Simulation summary

Within GGA-PBEsol, the (110) surface of HfTiGe2Si2 (F222) (10.7 Å film) is found to have a surface energy γ of 2.12 J m-2. Within r2SCAN+SOC, a Pb-on-In substitution (Pb$_{In}$) in Y$_{3}$InN$_{4}$ (I4/mmm) (1/4 substitution) (remark: doubtful: it includes the strain energy of another functional's geometry) is found to have a substitution energy E$_{sub}$ of 1.77 eV. Within rigid-ion Morse (force field), BaGeO$_{3}$ (P2$_{1}$2$_{1}$2$_{1}$) is found to have a cell volume per atom of 17.6 Å³ per atom. Within r²SCAN, TiMoP$_{2}$ (Imm2) is found to have a density of states within about 0.2 eV of the Fermi energy of 0.203 states/eV per atom and an average v$_{F}$ of 2.809 10⁵ m/s. Within GGA-PBE, ZrTi$_{2}$N$_{3}$ (I4/mmm) is found to have a cell length a of 3.111 Å, a cell parameter along the c axis of 13.14 Å, a theoretical density of 5.977 g/cm^3, a mean NN distance of 2.102 Å and a shortest interatomic contact of 2.053 Å. Th$_{2}$CoN$_{3}$ (100) (Immm) (d$_{slab}$ = 5.3 Å) was studied in GGA-PBEsol, where its surface energy γ equals 2.45 J m-2. Co$_{3}$Au (111) (Pm$\bar{3}$m) (d$_{slab}$ = 8.4 Å) was studied in GGA-PBE, where its WF equals 5.07 eV. Within GGA-PBE, ordered Ge$_{0.5}$Si$_{0.5}$O$_{2}$ (010) (Cmmm) (d$_{slab}$ = 6.2 Å) is found to have a surface energy γ of 0.69 J m-2. In the lab, Te (P3121) shows an ionisation energy of 4.9 eV (photoemission threshold). Within r2SCAN+rVV10, the (0001) surface of trigonal Te (P3121) (6.0 Å film) is found to have an IP of 5.80 eV. Within MACE-MPA-0 (machine-learned potential), TiWAl$_{6}$ (C2/m) is found to have a Hill shear modulus of 95.07 GPa and a polycrystalline Young's modulus (Hill) of 234.8 GPa. Within rSCAN, PbPTe$_{3}$ (R$\bar{3}$) is found to have a theoretical min. direct gap of 1.226 eV. Within HSE06@PBE, neutral antisite P on the As sublattice (P$_{As}$) in K$_{4}$ZnPAs (R3m) (28-site supercell) is found to have a theoretical largest eigenvalue gap in the neighborhood of the Fermi level of 1.473 eV and a theoretical ε(lowest unoccupied) − ε(highest occupied) of 1.473 eV. Ta$_{2}$MoWO$_{11}$ (R3m) was studied in PBE+D3(BJ), where its bulk modulus K equals 50 GPa. RuNiGe$_{2}$ (P4/mmm) was studied in GGA-PBE (remark: doubtful: it includes the strain energy of another functional's geometry), where its ΔE$_{f}$ equals -0.11 eV/atom. Within SevenNet-0 (machine-learned potential), CoZnOS (11$\bar{2}$0) (P3m1) (d$_{slab}$ = 3.4 Å) is found to have a surface energy γ of 0.32 J m-2. PtTe$_{2}$ (10$\bar{1}$0) (P$\bar{3}$m1) (d$_{slab}$ = 14.0 Å) was studied in MACE-MPA-0 (machine-learned potential), where its surface energy γ equals 0.51 J m-2.